With CCSD(T)//ωB97X-D3(BJ), we obtain for the gas-phase ion-pair formation e⁻ + SnMe(OH)3 → SnMe(OH)2⁺ + OH⁻ + e⁻ (remark: not checked against measurements) a thermochemical threshold at 0 K of 9.46 eV.

Calculations on a supported Ni_6 cluster on a graphene sheet (lowest-energy non-flat-lying structure) with r2SCAN+rVV10 yield a shortest Ni-Ni bond length in the cluster of 2.26 angstrom, a min. distance to a surface carbon atom of 2.02 angstrom, a q_B(cluster) of 0.58 e, a cluster net spin magnetic moment from Hirshfeld analysis of 6.1 Bohr magnetons and a cluster–support adhesion energy, E_adh (gas-phase cluster fixed in the adsorbed geometry as reference, positive for binding) of 1.63 eV.

With r²SCAN, we obtain for wurtzite AlN with 8.33% Gd on the cation sublattice ((0001) film, 0% biaxial strain, one Al₄₄Gd₄N₄₈ SQS) (remark: the same calculation in r2SCAN+rVV10 missed its lab check) an ordinary component of the high-frequency dielectric tensor, E ⊥ c of 4.51 and an out-of-plane optical dielectric constant (parallel to c) of 4.67.

With HSE06 on r2SCAN geometries, we obtain for an O atom (bonded to 1 In, 2 Ga and 1 Zn; to 1 In and 2 Ga without the defect; 3.07 Å from the defect) at an O vacancy (charge 0; the missing O was bonded to 1 In and 2 Ga; nearest metals In at 1.6 Å, Ga at 1.7 Å, Ga at 2.1 Å, Ga at 3.5 Å and Ga at 3.7 Å) in amorphous 1:2:1 indium-gallium-zinc oxide (remark: such values missed their lab check; a learned potential made the glass) a ¹⁷O quadrupole coupling C_Q (eQV_zz/h) of 3.43 MHz.

Calculations on an In atom (bonded to 5 O at 2.05 to 2.35 Å) (the lower in coupling of 2 such) in amorphous 2:1:3 indium-gallium-zinc oxide (pristine, quenched model 2) with r²SCAN (remark: such values missed their lab check, which had only other elements; a learned potential made the glass; the sign means little, as η is near 1) yield a ¹¹⁵In quadrupole coupling C_Q (eQV_zz/h) of -301 MHz and a η (EFG) of 0.91.

With ωB97M-V//ωB97X-D3(BJ), we obtain for the gas-phase dissociative ionization e⁻ + GeMeCl → GeMe + Cl⁺ + 2 e⁻ (remark: not checked against measurements) a thermochemical threshold at 0 K of 17.16 eV.

Calculations on nitrogen substituting for oxygen in amorphous gallium zinc oxide with Ga:Zn = 1:1 (O site originally coordinated by Ga (1.89 Å) and three Zn (1.94, 1.97, 2.05 Å), E_F at the CBM, referenced to ½N₂ and ½O₂) with HSE06 (remark: a learned potential made the glass; not checked against measurements, and a related check on crystals missed; a single hole may be bound too weakly; one site in one model) yield a defect formation energy E^f[X^q] for q = 0 of 4.78 eV.

Calculations on the reaction RhCp(CO)2* → Rh(cyclo[CCHCHCHCH])(CO)2* + H* on Rh(111) precovered with 12.7 H per nm² (1.57 nm² cell) with harmonic transition-state theory on rev-vdW-DF2 (remark: this method missed its lab check on clean surfaces' barriers; may be too fast, as any rise to the separated fragments isn't counted) yield a log10 k_f(200 °C) in s⁻¹ of 1.0, a log10 k_f(300 °C) in s⁻¹ of 3.1, a log10 k_f(400 °C) in s⁻¹ of 4.6 and a log10(s_r) at 300 °C, with s_r the reactive sticking coefficient without blocking by the layer of 0.0.

Calculations on SiGe (F-43m) with In on 3.12% of the Ge sites (7.3×10²⁰ cm⁻³) (ordered alloy, periodic array of neutral dopants, at the undoped r2SCAN lattice, no spin-orbit coupling) with TASK on r2SCAN geometries (remark: the same calculation in HSE06 missed its lab check) yield a hole optical effective mass of 0.300 m_e and a bare plasma frequency ω_p of 1.84 eV.

Calculations on the ligand transfer F* + Zn(CH3)2 → CH3* + ZnF(CH3), which hands CH3 to a top Zn atom (originally bonded to 4 F and 1 O) on fluorinated hexagonal wurtzite (P6_3mc) ZnO(101̄0) with 11.9 F/nm² (lateral cell area of 1.34 nm²) with r2SCAN+rVV10 (remark: not checked against measurements; other bonds change too; the surface is metastable, as it has a lower form) yield an energy of the separated products relative to the separated reactants of 0.46 eV, an energy of the adsorbed product state with respect to the separated reactants of -1.21 eV and a ΔE_des of the gaseous product of 1.67 eV.

Calculations on the reaction PhSH → SPh* + H* (by S-H scission, opening one of the surface's Si-O bonds; PhSH = benzenethiol) on amorphous SiO2 with 4.1 OH per nm² (1.45 nm² cell, gas at 10 Pa) with transition-state theory on ωB97M-V//r2SCAN+rVV10 (remark: r2SCAN+rVV10 missed its lab check on sticking probabilities; one patch of a glass that a learned potential made; the product can fall back, so it assumes a further step that takes 1 s; the slab has a lower form; with estimated vibrations) yield a log10 of the site-normalized net reaction rate in s⁻¹ at 150 °C, with competing channels neglected of -15.7, a log10 of the site-normalized net reaction rate in s⁻¹ at 250 °C, with competing channels neglected of -15.6, a log10 of the site-normalized net reaction rate in s⁻¹ at 350 °C, with competing channels neglected of -15.6 and a log10 of the site-normalized net reaction rate in s⁻¹ at 450 °C, with competing channels neglected of -15.5.

Calculations on SF₆ on the Si(100)-(2×1):Cl surface, one Cl on every dimer atom (coverage 0.85 × 10¹⁴ cm⁻², molecular state) with ωB97M-V//r2SCAN+rVV10 (remark: not checked against measurements) yield an energy of adsorption, negative when adsorption is favorable of -0.19 eV.

With r²SCAN, we obtain for tungsten diffusion via vacancies in cubic Cu (copper) in Fm3̄m (on the Cu sublattice, in a pair with one Cu vacancy) (remark: this method missed its lab check on differences between solutes) an activation energy for diffusion including vacancy formation, thermal equilibrium vacancies of 2.26 eV and an activation energy of diffusion at a fixed vacancy concentration of 1.10 eV.

Calculations on W(CH3C(CH2)(CH3)N)((CH3)3CN) adsorbed on Si-terminated tetragonal WSi2(112) with rev-vdW-DF2 yield a net Bader charge of the adsorbate of -1.06 e, a ΔΦ upon adsorption (1 adsorbate per 1.66 nm²) of -0.66 eV and a highest harmonic vibrational frequency of the adsorbate of 3038 1/cm.

Calculations on O on N's site in a stack of amorphous Ta2O5 between TiN(001) electrodes (in the electrode's outer plane at interface 1, at a site bonded to 1 Ta + 5 Ti, 8.6×10¹³ per cm²) with LAK (remark: one site in one model; not checked against measurements) yield a formation energy with the electron reservoir at the electrode Fermi level and O₂ and N₂ molecules as the atomic reservoirs of -1.69 eV.

Calculations on the reaction Zn(acac)* + Cl* + Hacac(g) → Zn(acac)2* + HCl(g) at a top Zn atom (originally bonded to 4 Cl) on (100)-oriented δ-ZnCl₂ surface (lateral cell area of 1.82 nm²) with RPBE//r2SCAN+rVV10 (remark: not checked against measurements) yield a ΔE of ligand uptake of 1.54 eV.

With PBEsol ΔSCF on r2SCAN+rVV10 geometries, we obtain for a surface Al atom (bonded to 5 O, and to O of the adsorbate; 2.0 Å below the adsorbate-free surface's top heavy atom) beside intact adsorbed iPrOH on amorphous Al₂O₃ surface with OH at an areal density of 7.2 nm⁻² (areal coverage of 0.90 per square nanometer) (remark: one small patch, and a learned potential made the glass; the surface is metastable, as it has a lower form) a XPS chemical shift of Al 2p3/2 from the substrate component of 0.67 eV.

With r²SCAN, we obtain for a Zn atom (bonded to 4 O; to 5 O without the defect; 3.14 Å from the defect) at interstitial H (charge -1; as H on metal; nearest metals Zn at 1.6 Å, Zn at 2.0 Å, In at 2.7 Å, Ga at 2.8 Å and Zn at 3.1 Å) in a-InGaZnO₄ (cooling rate 270 K/ps) (remark: not checked against measurements; a learned potential made the glass; usually not the lowest form at this charge; includes a lasting rearrangement of the glass; without the cell's charged background, about 0.2 eV higher per unit of positive charge; with the core hole its sign may differ) a Zn 1s XPS binding energy shift (initial-state approximation) referenced to the mean of all Zn sites in the defect-free film of -0.10 eV and an initial-state Zn 1s core-level binding energy shift relative to the same atom in the defect-free structure of 0.25 eV.

Calculations on PCl3 adsorbed on bare Si0.5Ge0.5(100), with buckled dimers (p(2×2)) (1.22 nm² cell, gas at 10 Pa) with transition-state theory on optB88-vdW//r2SCAN+rVV10 (remark: not checked against measurements; one random arrangement of the alloy) yield a log10 of the equilibrium fractional coverage of the molecular (non-dissociated) precursor state at 250 °C, ignoring its reactions of -4.8.

Calculations on W on Y's site in YAG (Y3Al5O12) in Ia-3d with HSE06 yield a d_NN(W–O) at q = +3 of 2.03 angstrom, an off-center displacement of W (charge state +3) of 0.01 angstrom, a d_NN(W–O) at q = +2 of 2.08 angstrom, an off-center displacement of W (charge state +2) of 0.00 angstrom, a d_NN(W–O) at q = +1 of 2.17 angstrom and an off-center displacement of W (charge state +1) of 0.00 angstrom.

Calculations on formation of the I⁺ fragment ion from gaseous InBrI⁺ by neutral loss of InBr with ωB97M-V//ωB97X-D3(BJ) (remark: not checked against measurements) yield an energy of dissociation at 0 K of 3.57 eV.

With PBE0-D3(BJ)//ωB97X-D3(BJ), we obtain for gaseous NBr3 (name: nitrogen tribromide) (remark: not checked against measurements) an adiabatic ionization energy (AIE) of 8.89 eV, an E(neutral) − E(anion) with both at the neutral equilibrium geometry of 1.80 eV, an EA (adiabatic) of 2.60 eV and a first VDE of the corresponding monoanion of 3.39 eV.

With ωB97M(2)//PBE0-D3(BJ), we obtain for the gas-phase reaction SbCl3(SMe2) → SbCl3 + Me2S (remark: not checked against measurements) a bond dissociation enthalpy at 298 K of 36.8 kJ mol⁻¹.

With RPBE on rescaled r2SCAN geometries, we obtain for a free-standing [001] nanowire (d = 1.35 nm) of tetragonal CuAl₂ (copper dialuminide) in I4/mcm (48-atom Al₃₂Cu₁₆ repeat unit, axial transport at 300 K) (remark: not checked against measurements; partly reconstructed from the ideal cut) a ballistic conductance at -0.2 eV relative to the Fermi level of 7.19 G₀, a ballistic conductance at -0.1 eV relative to the Fermi level of 7.72 G₀, a ballistic conductance at +0.1 eV relative to the Fermi level of 8.37 G₀ and a ballistic conductance at +0.2 eV relative to the Fermi level of 7.08 G₀.